We ran HSE06 on a Si vacancy near the interface of pseudomorphic Si0.5Ge0.5 on Si(001) (0.7 Å into the Si from interface 1, at a site bonded to 1 Ge + 3 Si) (remark: one site in one model; the defect moves or rebonds away from this site; this method missed its lab check) and found that its isotropic part of the 73Ge hyperfine tensor at the atom with the largest spin, charge state -1 is -189.2 MHz.

We ran r2SCAN+rVV10 on the reaction O-SiPh(OMe)2* + H2O → O-SiPh(OH)(OMe)* + MeOH (co-reactant's ligand exchange; following O-H* + SiPh(OMe)3 → O-SiPh(OMe)2* + MeOH; the grafted Si is bonded to one O of the surface) on low-cristobalite SiO$_{2}$(101) with 4.9 single silanol groups per square nanometre (in-plane supercell area 1.63 nm²) and found that its Bader net atomic charge on the reacting Si atom, transition state is 3.24 e.

We ran RPBE+D4 on interstitial F at the coincidence interface of Al3Sc(111) with two sheets of graphene (1 solute per 0.87 nm², 3:16 surface-cell coincidence, twist 30°, graphene strain 1.8% and 1.8%) (remark: not checked against measurements; an idealized interface, with no sites tried inside the graphene) and found that its lowest segregation energy relative to an interstitial site in bulk Al$_{3}$Sc (negative = favored) is -2.47 eV.

We ran RPBE on rev-vdW-DF2 geometries on one Mo atom on free-standing pristine monolayer 1H-TaS2 (remark: not checked against measurements; a trap on the path costs more to leave) and found that its penetration barrier through the sheet from the landing site is 2.14 eV.

When the H adatom on freestanding 1L b-Sb (buckled antimonene) is calculated with r2SCAN+rVV10, the stable charge state at midgap Fermi level is 0.00 e.

When migration of aluminum in the plane of the coincidence interface between Cu(111) and the N-terminated (111) face of TiN (near-coincidence 4:3 cell, rotated through 30°, TiN layer under -2.4% and -2.4% in-plane strain) is calculated with GGA-PBEsol (remark: the same calculation in r2SCAN missed its lab check; an idealized interface), the activation energy for diffusion along [$\bar{1}$01] (including any defect formation energy) is 1.09 eV, the activation energy for diffusion along [1$\bar{2}$1] (including any defect formation energy) is 1.09 eV, the minimum activation energy over directions, referenced to bulk diffusion is -0.89 eV and the Q$_{gb}$ − Q$_{v}$ + E$_{seg}$ (minimum over directions, E$_{seg}$ < 0 for segregation) is -1.52 eV.

When the gas-phase dissociative electron attachment e⁻ + GeMe2(NH2) → GeMe(NH2)⁻ + CH3 is calculated with B2GP-PLYP-D3(BJ)//ωB97X-D3(BJ) (remark: not checked against measurements), the thermochemical threshold E$_{th}$(0 K) is 1.54 eV.

We ran ωB97M-V//ωB97X-D3(BJ) on Ni(CO)$_{2}$⁻ formation from gaseous Ni(CO)$_{3}$ by electron-induced dipolar dissociation with loss of CO⁺ (remark: not checked against measurements; the double hybrid and the other functionals disagree) and found that its thermochemical threshold E$_{th}$(0 K) is 15.03 eV.

We ran HSE06 on a $\mathrm{Sb_{Si}}$ center in sinoite (Si$_{2}$ON$_{2}$) and found that its minimum Sb–O interatomic distance in charge state +1 is 1.86 Å, its Sb displacement from the ideal lattice site, charge state +1 is 0.08 Å, its minimum Sb–O interatomic distance in charge state 0 is 1.98 Å, its Sb displacement from the ideal lattice site, charge state 0 is 0.38 Å, its minimum Sb–N interatomic distance in charge state -1 is 2.04 Å and its Sb displacement from the ideal lattice site, charge state -1 is 0.57 Å.

When perovskite-type SrTiO$_{3}$ in which zirconium replaces 1 of the titanium atoms in 4 formula units ((110) thin film at an equibiaxial strain of 0%, P1 phase, pseudocubic coordinates with a ≤ b, single-domain response at fixed strain and 0 K) is calculated with r2SCAN+rVV10 with PBEsol's Born charges and ε∞ (remark: this method missed its lab check; for one orientation of the dopants; the cell is polar, so this may be a frozen ferroelectric's response; omits the quantum motion that keeps real SrTiO3 non-polar), the average static dielectric constant is 80.8, the zero-frequency dielectric constant for E ⊥ film plane is 82.3, the static dielectric constant ε$_{0}$ in the a direction is 90.8, the b-axis static dielectric constant is 97.7 and the static dielectric tensor component ε$_{cc}$ is 53.7.

When single-layer MoS$_{2}$ stacked on polar single-layer CuInP$_{2}$Se$_{6}$ ((2×2)/(1×1) supercell, lattice mismatch taken up by the polar layer, its dipole and Cu side facing MoS$_{2}$) is calculated with optB86b-vdW (remark: not checked against measurements), the valence-band maximum (VBM) vs. vacuum above the slab is -5.505 eV and the vacuum-aligned CBM (top-side vacuum reference) is -4.426 eV.

When the reaction SiH3N(CH3)2* → N(CH3)2* + SiH3* on Si-terminated Mo3Si(110) is calculated with optB88-vdW//rev-vdW-DF2 (remark: not checked against measurements), the reaction energy with each species adsorbed separately is 0.46 eV.

When the reaction O-H* + HfCpCl3 → O-Hf(C5H5)Cl2* + HCl (HfCpCl3 = trichloro(cyclopentadienyl)hafnium) on hydroxylated m-ZrO$_{2}$($\bar{1}$11) with 4.5 × 10¹⁴ bridging OH/cm² (in-plane cell area 1.33 nm²) is calculated with r2SCAN+rVV10 (remark: not checked against measurements), the reaction energy from the separated reactants to the separated products is -1.62 eV.

We ran DD-PBE0 + transition-state theory with r2SCAN prefactors on O vacancy in amorphous In–Ga–Zn–O with a cation ratio In:Ga:Zn of 1:3:6 (remark: a learned potential made the glass; not checked against measurements) and found that its σ$_{Ea}$ of the defect diffusion coefficient over samples, charge +2, 100 to 400 °C is 0.31 eV.

We ran PBEsol + Landauer transport on Zn at the Σ11 (113)[1-10] symmetric tilt grain boundary in fcc Rh (substituting for Rh, 2.78 solute atoms per nm²) (remark: the same calculation in r2SCAN missed its lab check on pure metals' clean boundaries; may not be converged) and found that its excess specific resistance relative to the clean boundary is 0.125 fΩ m², its specific resistance (resistance × area) is 0.326 fΩ m², its mean electron reflectivity is 43.3 % and its Landauer conductance per unit area is 1.329 ×10¹⁵ S/m².

When gaseous Fe(CO)2(NO) (name: dicarbonyl(nitrosyl)iron) is calculated with B2GP-PLYP-D3(BJ)//ωB97X-D3(BJ) (remark: not checked against measurements), the IE_v is 7.72 eV, the adiabatic IE is 7.19 eV and the electron affinity (vertical) is 1.43 eV.

When the gas-phase reaction ZrCp2(OH)2 → ZrCp2(OH) + OH is calculated with CCSD(T)//PBE0-D3(BJ) (remark: not checked against measurements), the bond dissociation energy at 298 K (as an enthalpy) is 441.4 kJ mol⁻¹.

We ran rev-vdW-DF2 on an ordered monolayer of the phosphonic acid C10H6F17O3P (R-PO(OH)2 → RPO3H* + ½ H2, R = 1H,1H,2H,2H-perfluorodecyl) on clean TiN(100) (coverage 2.8 molecules nm⁻², 1 per surface cell) (remark: this kind of calculation missed its lab check; such changes were mostly too negative) and found that its WF shift vs. uncoated substrate is 0.97 eV.

We ran B3LYP-D4/C-PCM with no outer waters on [GeCl$_{5}$(H$_{2}$O)]⁻(aq) (octahedral, spin multiplicity 1) and found that its min. bond length (Ge-Cl) is 2.266 Å, its longest Ge–Cl bond length is 2.317 Å and its d(Ge–OH2) is 2.209 Å.

We ran HSE06-D3//r2SCAN+rVV10 on NH2 adsorbed on Ge(100)-(2×1), with one H on each dimer atom (coverage 0.78 per nm², reacted: NH3 (with H from the surface, unbound)) (remark: not checked against measurements; other products may be lower) and found that its reactive adsorption energy from the gas (negative if exothermic) is -2.00 eV.

When vacancy-mediated Au diffusion in HfN (Fm$\bar{3}$m, #225) (Hf sublattice, paired with V_Hf, rich limits at the elemental references or the onset of spontaneous vacancy formation, other compounds not considered) is calculated with RPBE on r2SCAN geometries (remark: the same calculation in r2SCAN missed its lab check; diffusion in real samples may be far faster), the Q with thermal equilibrium vacancies (Hf-rich limit) is 3.68 eV and the Q with thermal equilibrium vacancies (N-rich limit) is 2.92 eV.

We ran ωB97M(2) with measured sublimation enthalpies and rev-vdW-DF2's formation energy of the solid on the reaction Co(CO)3(NO)(g) + 6 SiH2Cl2(g) → CoSi2(s) + 4 SiHCl3(g) + 3 CO(g) + 4 H2(g) + NO(g) (remark: the same calculation in ωB97M-V missed its lab check) and found that its reaction enthalpy ΔH at T = 298 K is 2.34 eV.

When MoCl$_{4}$ on Cl-precovered Mo(110) (8.0 Cl/nm²) (slab cell with a surface area of 1.12 nm²) is calculated with rev-vdW-DF2 (remark: this method missed its lab check on clean surfaces; the layer rearranges into a higher form than its reference, and a lower one may exist; an adsorbed state may be short-lived), the adsorption energy, with more negative values meaning stronger binding is -0.78 eV.

We ran scalar-relativistic PBE0 on an isolated pair of neutral P and Fe atoms (lowest electronic state found, spin-unrestricted) (remark: unlike r2SCAN's) and found that its twice the total spin projection (2S_z) at 1.1 Å is 3 and its twice the total spin projection (2S_z) at 1.6 Å is 5.